Simulation summary

DFT-PBEsol predicts that a neutral Ba antisite on the U site (BaU) in monoclinic Ba2CaUO6 (space group P21/c) (simulation box of 40 atoms) has a total spin magnetic moment of the cell of 2.053 μB and a largest local magnetic moment (spin contribution) of 0.342 μB.
DFT-r2SCAN gives Ir substituting for Ge in α-quartz GeO2 (space group P3121) (1 in 9) a total spin magnetic moment of the cell of 1 μB and a largest local magnetic moment (spin contribution) of 0.469 μB.
DFT-HSE06 gives a P dopant on a S site (PS) (site 5 of 8) in trigonal TiSnPt2S8 (space group P3m1) (1/32 substitution) (remark: doubtful) a total spin magnetic moment of the cell of 0.500 μB and a largest local magnetic moment (spin contribution) of 0.082 μB.
DFT-r2SCAN predicts that the neutral Zr vacancy (VZr) (site 2 of 2) in monoclinic MgZrTiO5 (space group Cm) (simulation box of 48 atoms) has a total spin magnetic moment of the cell of 4 μB and a largest local magnetic moment (spin contribution) of 0.675 μB.
r2SCAN+D3(BJ) gives a Li dopant on a W site (LiW) in 2H-tungsten disulfide (space group P63/mmc) (1/8 substitution) (remark: doubtful: the moment doesn't fit the electron count, so bands are partly filled on this k-mesh) a total spin magnetic moment of the cell of 1.435 μB and a largest local magnetic moment (spin contribution) of 0.170 μB.
AK13 predicts that the neutral Sb vacancy (Vac_Sb) in tetragonal SbVO4 (space group I41md) (simulation box of 24 atoms) has a total spin magnetic moment of the cell of 3 μB and a largest local magnetic moment (spin contribution) of 1.523 μB.
DFT (LDA) predicts that Ba substituting for Rb (4-fold site) in Rb2PdO2 (space group Cmc21) (1 in 12) has a total spin magnetic moment of the cell of 0.999 μB and a largest local magnetic moment (spin contribution) of 0.259 μB.
DFT-r2SCAN predicts that a Rh dopant on a Sr site (RhSr) (17-fold site) in beta-strontium orthosilicate (space group P21/c) (1/8 substitution) has a total spin magnetic moment of the cell of 3 μB and a largest local magnetic moment (spin contribution) of 2.098 μB.